DFT results

HISS predicts that Ni2O6PbSn (R3) has a G_H of 80.99 GPa, a polycrystalline Young's modulus (Hill) of 212.2 GPa, a max. Γ phonon freq. (computed cell) of 667.7 1/cm, a largest single-site spin moment (m_max) of 1.780 Bohr magnetons, a Poisson's ratio (Hill) of 0.310 and a polycrystalline P-wave velocity of 6.085 km s⁻¹.
PBEsol predicts that Al5AsInSb5 (P3m1) (-1.5% (11-20) biaxial strain) has a lowest optical phonon frequency at Γ (imaginary shown as negative) of 29.17 1/cm.
optB88-vdW predicts that Cs3F4Tl (R3m) (-1% (0001) biaxial strain) has a V/N of 24.9 A^3/atom.
SOGGA gives Mn5SbTe2 (I4/mmm) a magnetic moment per atom of 1.46 μ_B/atom.
mBJ gives Ca6Te2Se3 (C2/m) a hole effective mass m_h* harmonically averaged over directions of 1.748 m_0.
WC predicts that AgMn2Nb3 (P4/mmm) has a computed bandgap of 0.00 eV.
DD-PBE0 gives CaPdO3 (P6322) a computed smallest valence-to-conduction band gap at the same k-point of 3.738 eV.
optB88-vdW predicts that Ru5Ta (Cmmm) has an average DOS within approximately ±0.2 eV of the Fermi level of 1.014 states/eV per atom.
PBEsol gives Gd3RbS6Tl2 (C2/m) a B_0 of 48 GPa.
r2SCAN predicts that Co2CuGe4MnSc2 (C222) has a lowest optical phonon frequency at Γ (imaginary shown as negative) of 78.95 1/cm.
vdW-DF gives Mg3O4Zn (I4/mmm) a ΔE_f of -2.60 eV per atom.
r2SCAN predicts that FH2MgRb (P4/mmm) (+1.5% uniaxial deformation along [110]) has a V/N of 13.8 A^3/atom.